Simulation summary

formula & symmetry & case & theory & remark & surface energy γ [J m⁻²] \\
\hline
Ti2Cu3Al & Cmmm & (100) facet, 4.1 Å thick film & DFT-PBEsol & - & 1.89 \\
triclinic CuWO4 & P-1 & (100) surface, 4.6 Å film & DFT (r2SCAN) & not the ground state & 2.70 \\